First-principles data

Within HSE06, the (001) surface of monoclinic wolframite-type CuWO4 [P2/c] (7.5 Å film) (remark: not the ground state) is found to have a largest spin moment on one atom of 0.786 μB.
Within GW (G0W0 from PBE), InAl₃As₂P₂ [Pmm2] is found to have a calculated band gap of 1.79 eV.
Within r2SCAN, zirconium substituting for tungsten (site 3 of 4) in W₂TiMoSi₄ [Pmm2] (sublattice concentration 1/8) is found to have a lattice constant a of 3.147 Å, a lattice constant b of 7.556 Å, a lattice constant c of 10.04 Å, a mean distance from the doped site to its 6 nearest neighbours of 2.693 Å and a change in volume per atom of 0.990 %.
Lithium substituting for magnesium in Mg₂PdBi [P4/mmm] (sublattice concentration 1/16) was studied in SevenNet-0 (machine-learned potential), where its substitution energy equals 0.05 eV.
Within PBEsol, scandium substituting for palladium in pyrite-type PdN₂ [Pa-3] (sublattice concentration 1/8) (remark: doubtful) is found to have a substitution energy of -3.32 eV.
CaAl₂Te₄ [P4/nbm] was studied in PBEsol, where its volume equals 30.2 Å³ per atom.
InAl₃P₂Sb₂ [C2] was studied in PBEsol, where its bulk modulus equals 65 GPa.
Within r2SCAN, P substituting for Te (site 1 of 5) in MgCd5SeTe5 [Pm] (1 in 10) is found to have a substitution energy of 1.73 eV.
Within HSE06, the (110) face of double perovskite Ba₂CdTeO₆ (5.9 Å thin film) is found to have an ionization potential of 6.48 eV.
The (110) face of Pd₇In₃ [C2/m] (7.8 Å thin film) was studied in LDA, where its density of states within about 0.2 eV of the Fermi level equals 0.445 states/eV per atom.
Within PET-OMat-S (machine-learned potential), BaAu₂SnSe₄ [I222] is found to have a formation energy of -0.72 eV per atom.
Ru₂B₃C [Fmm2] was studied in r2SCAN (remark: doubtful: the cell and its end members may not have kept one structure), where its energy of mixing from RuB2 and RuC2 in the Pmmn structure equals 153.0 meV/atom.
Within LDA, the (010) face of SrVO₃ [P2₁/m] (4.0 Å thin film) is found to have a net magnetic moment of 0.20 μB per atom.
Within HSE06, the (110) face of LaOH [F-43m] (9.9 Å thin film) is found to have an ionization potential of 4.97 eV.
Within PBEsol, the (110) surface of BaMgH4 [Cmcm] (11.8 Å film) is found to have an ionization potential of 3.15 eV.
A neutral H vacancy in KH2N [P21212] (32-atom cell, from the pure elements) was studied in LDA (remark: doubtful: it includes the strain energy of another functional's geometry), where its formation energy equals 2.84 eV.
Within PET-MAD-S 1.6 (machine-learned potential), Ca substituting for Ba in Ba2Mg17 [R-3m] (1 in 4) is found to have a substitution energy of 0.45 eV.
Within r2SCAN, BaMgAu₂Zn [C2] is found to have a density of states within about 0.4 eV of the Fermi level of 0.443 states/eV per atom.
AlGa₃TeS₂Se [Cm] was studied in r2SCAN+D3(BJ), where its hole mass (harmonic mean over directions) equals 0.380 m_e.
MgCd₂Zn₂S₅ [Imm2] was studied in PBEsol, where its hole mass (harmonic mean over directions) equals 0.452 m_e, its shear modulus (Hill average) equals 22.55 GPa, its Young's modulus (Hill average) equals 60.80 GPa, its Poisson's ratio (Hill average) equals 0.348 and its longitudinal speed of sound in a polycrystal equals 4.868 km/s.
Ba₂PtCuSb₂ [P-6m2] was studied in r2SCAN, where its lattice constant a equals 4.566 Å and its lattice constant c equals 9.854 Å.
Within r2SCAN, the (11-20) face of Ta₄C₂N [R-3m] (7.8 Å thin film) is found to have a work function of 3.62 eV.
Within PBEsol, La2GaTe [R-3m] is found to have a density of states within about 0.2 eV of the Fermi level of 0.678 states/eV per atom, a mean Fermi velocity of 3.377 10⁵ m/s, a shear modulus (Hill average) of 21.71 GPa, a Young's modulus (Hill average) of 57.55 GPa, an elastic constant C11 of 81.45 GPa and an elastic constant C12 of 30.88 GPa.
Within r2SCAN, gallium substituting for zinc in Mg₂CdZnO₄ [P-4m2] (sublattice concentration 1/8) is found to have a lattice constant a of 3.305 Å, a lattice constant c of 9.406 Å, a mean distance from the doped site to its 4 nearest neighbours of 1.876 Å and a change in volume per atom of 0.247 %.
Within MS1, antimony substituting for phosphorus (3-fold site) in MgP₂ [Cmce] (sublattice concentration 1/48) (remark: doubtful: it includes the strain energy of another functional's geometry) is found to have a substitution energy of 1.12 eV.
Within GAM, Cd substituting for Ga (site 2 of 5) in Ga5AlAsSb5 [P3m1] (1 in 15) is found to have a substitution energy of 0.84 eV.
The (11-20) face of Ta₂NbWC₄ [R3m] (4.7 Å thin film) was studied in r2SCAN, where its density of states within about 0.2 eV of the Fermi level equals 0.517 states/eV per atom.
Within r2SCAN, neutral nitrogen on the carbon site in Cs₂FeNiC₆N₆ [Fm-3m] (simulation box of 32 atoms) is found to have a mean outward shift of the defect site's first shell of neighbours of 0.015 Å and a largest shift of a host atom of 0.218 Å.
The (11-20) surface of LaYGeSe [R3m] (6.3 Å film) was studied in HSE12s (remark: doubtful: it includes the strain energy of another functional's geometry), where its surface energy equals 1.26 J/m².
A 2D slab of PoHgSe₂ [C2/m] (1 layer thick) was studied in MGGAC, where its mean electron effective mass equals 0.38 electron masses.
Within WC, Ca2YGa6 [P6/mmm] (remark: doubtful) is found to have a density of states within about 0.2 eV of the Fermi level of 0.429 states/eV per atom.
Within PET-MAD-S 1.6 (machine-learned potential), the (010) face of Y₅TiN₆ [C2/m] (10.1 Å thin film) is found to have a surface energy of 1.84 J/m².